Calculations on Rh₂MnZr [P4/mmm] with WC yield a total magnetic moment per atom of 0.00 μB per atom. With HSE06, we obtain for NiPtFe₂N [P4/mmm] (pressure: 5 GPa) a total magnetic moment per atom of 1.29 μB per atom.